r²SCAN gives K2ZnZrSeS3 in Cm a calculated energy band gap of 1.24 eV.